DFT results

## Zr5Si4 in P63/mcm, arsenic dopant on a silicon site (As_Si) (13-fold site), 1 of 16 replaced
HSE06 results
near-Fermi-level density of states (DOS, window half-width ≈ 0.4 eV): 0.350 states/eV per atom

## Sn5Ge9Si2 in Cm, neutral antisite tin on the germanium sublattice (Sn_Ge) (site 7 of 9), 48-atom supercell
LDA results
near-Fermi-level density of states (DOS, window half-width ≈ 0.4 eV): 0.082 states/eV per atom